Simulation summary

harmonic transition-state theory on optB88-vdW//rev-vdW-DF2 run on the reaction MoO(HCl)NCl2* → MoONCl2* + HCl* on Mo/N-terminated β-Mo2N(001) (remark: the same calculation in rev-vdW-DF2 missed its lab check on barriers; the surface itself rearranges; only an estimate, as no saddle converged) finished: log10 of the forward rate constant in s⁻¹ (200 °C) = -16.9, log10 of the forward rate constant in s⁻¹ (300 °C) = -11.6, log10 of the forward rate constant in s⁻¹ (400 °C) = -7.9, log10 of the backward rate constant in s⁻¹ (300 °C, per site at unit coverages) = -14.3
transition-state theory on r²SCAN+rVV10 run on pristine Ru(0001), reaction CHO2* + H2 → HCOOH + H* at a full inhibitor layer of HCOOH (bound by HCOOH → CHO2* + ½ H2; 7.6 per nm²), 1.57 nm² cell, gas at 10 Pa (remark: this method missed its lab check on layers' densities and losses) finished: log10 of the rate constant of desorption of the gaseous product in s⁻¹ (250 °C) = 12.9, log10 of the reaction probability per collision (250 °C) = -8.5
ωB97M-V with measured sublimation enthalpies and rev-vdW-DF2's formation energy of the solid run on reaction 2 Ru(dmbd)(CO)3(g) + 3 SiH4(g) → Ru2Si3(s) + 6 C2H2(g) + 6 CO(g) + 10 H2(g), dmbd: 2,3-dimethylbutadiene (remark: this method missed its lab check) finished: reaction enthalpy at 298 K = 13.13 eV
HSE06 on r²SCAN geometries run on amorphous multicomponent oxide with In, Ga and Zn cations in a mole ratio of 5:1:6, O atom (neighbours Zn at 2.05 Å (which has 4 O), Zn at 2.06 Å (4 O), In at 2.22 Å (5 O), In at 2.28 Å (5 O); H at 2.14 Å; 2.14 Å from the defect) at interstitial H (charge 0; as H on metal; nearest metals Zn at 1.8 Å, Zn at 1.9 Å, In at 2.1 Å, Zn at 2.1 Å and In at 3.2 Å) (remark: a learned potential made the glass; the structure isn't a minimum in HSE06; this form is never the stable one in HSE06) finished: isotropic ¹⁷O hyperfine coupling = -52.0 MHz, principal ¹⁷O hyperfine value (smallest in size) = -18.0 MHz, principal ¹⁷O hyperfine value (middle in size) = -19.0 MHz, principal ¹⁷O hyperfine value (largest in size) = -118 MHz
r²SCAN with semicore states run on amorphous multicomponent oxide with In, Ga and Zn cations in a mole ratio of 2:1:2, O atom (bonded to 1 In and 3 Zn at 1.95 to 2.22 Å), defect-free, quenched sample 3 (remark: such values missed their lab check; a learned potential made the glass) finished: quadrupole coupling C_Q of ¹⁷O = -3.57 MHz
r²SCAN + transition-state theory with r²SCAN vibrations run on the Si vacancy on Si-terminated C49 TiSi2(010), ideal cut, lowest-energy termination (remark: this method missed its lab check on pure metals' adatoms; this ideal face wouldn't be stable in equilibrium) finished: log10 of the defect's own diffusion coefficient in cm²/s at 300 °C (along [100]) = -7.0, log10 of the surface mass-transport diffusivity δD in cm³/s at 100 °C (along [100], stoichiometric crystal) = -23.3, log10 of the surface mass-transport diffusivity δD in cm³/s at 300 °C (along [100], stoichiometric crystal) = -19.3, log10 of the surface mass-transport diffusivity δD in cm³/s at 400 °C (along [100], stoichiometric crystal) = -18.2
r²SCAN on PBEsol geometries run on AlAu (space group P21/m), site-exchange disorder, long-range order parameter 0.00, where 1 is ordered and 0 random (remark: the perfect host distorts too; the lattice partly rebuilt itself on relaxing; a cell changed shape, which a film might not allow; not fully relaxed) finished: rough share of the projected density of states at the Fermi level (on Al) = 26 %, rough share of the projected density of states at the Fermi level (on Au) = 74 %
r²SCAN run on amorphous In-Zn-O with In:Zn = 1:3, O atom (bonded to 1 In and 3 Zn; 3.69 Å from the defect) at interstitial H (charge +1; as a hydroxyl; nearest metals Zn at 2.5 Å, Zn at 2.5 Å, Zn at 2.6 Å, Zn at 2.6 Å and Zn at 2.6 Å) (remark: not checked against measurements; a learned potential made the glass; includes a lasting rearrangement of the glass; without the cell's charged background, about 0.2 eV higher per unit of positive charge; with the core hole its sign may differ) finished: initial-state O 1s binding-energy shift (relative to its element's mean in the defect-free film) = -0.42 eV, initial-state O 1s binding-energy shift (relative to the same atom without the defect) = 0.14 eV
B2GP-PLYP-D3(BJ)//ωB97X-D3(BJ) run on CuCl⁻ formation by electron attachment to gas-phase CuFCl with loss of a neutral fluorine atom (remark: not checked against measurements) finished: thermochemical threshold energy at 0 K = 1.51 eV
LC-ωPBE run on carbon dangling bond back-bonded to three silicon atoms near the interface of SiO2 on the polar basal faces of 4H-SiC (model #4), 0.8 Å into the 4H-SiC from interface 2, the C face, (000-1), of 4H-SiC against SiO2, total charge 0, reaction: C• + H2 → C-H + H (remark: one path at one site in one model; the products have a lower arrangement; the same calculation in HSE06 missed its lab check) finished: reverse barrier = 0.62 eV
r²SCAN run on amorphous Ga2O3, Ga atom (bonded to 5 O; to 4 O without the defect; 3.36 Å from the defect) at an O vacancy (charge +2; the missing O was bonded to 3 Ga; nearest metals Ga at 2.0 Å, Ga at 2.1 Å, Ga at 2.7 Å, Ga at 3.0 Å and Ga at 3.0 Å) (remark: such values missed their lab check; a learned potential made the glass) finished: quadrupole coupling C_Q of ⁷¹Ga = 9.5 MHz, field-gradient asymmetry η = 0.68
optB88-vdW//rev-vdW-DF2 run on Cl* adlayer on a tetragonal MoSi2(110) slab (Mo/Si termination), 1.25 nm² cell (remark: not checked against measurements) finished: mean formation energy per adsorbate (10.4 per nm², against Cl2(g)) = -1.72 eV, mean formation energy per adsorbate (11.2 per nm², against Cl2(g)) = -1.60 eV
optB88-vdW//rev-vdW-DF2 run on SiHOC(CH3)(CHC(CH3)(O)) adsorbed on Rh(111) (remark: the same calculation in rev-vdW-DF2 missed its lab check) finished: formation energy (against CH4(g), H2O(g), SiH4(g) and H2(g)) = 1.92 eV
r²SCAN+rVV10 run on Ba-doped monoclinic ZrO2 (P21/c) with Ba on 6.25% of cation sites and charge-compensating vacancies on 3.12% of O sites, clamped to the polar phase's (001) plane at 0% biaxial strain, in its own lowest orientation, one quasi-random Zr30Ba2O62 cell finished: density = 5.895 g/cm³, effective polar phonon frequency = 334 cm-1
TASK on r²SCAN+rVV10 geometries run on 2H-WS2 (space group P63/mmc) with As replacing 2.08% of the S atoms (7.7×10²⁰ cm⁻³), bulk layered crystal, periodic array of neutral dopants, at the undoped r2SCAN+rVV10 lattice, no spin-orbit coupling (remark: the same calculation in HSE06 missed its lab check) finished: calculated change in the band gap (undoped host with as many holes in jellium) = 0.005 eV, optical effective mass (undoped host with as many holes in jellium) = 0.761 m_e, unscreened plasma energy (undoped host with as many holes in jellium) = 1.18 eV
r²SCAN run on ZnGaInO4 (space group P2/m), Al(Ga)–N(O) center, with its cations ordered, in its lowest form at each charge (remark: not checked against measurements) finished: relaxation volume (charge +2, Fermi level at the valence band top) = 9.7 Å³, relaxation volume (charge +2, Fermi level at the conduction band bottom) = 16.0 Å³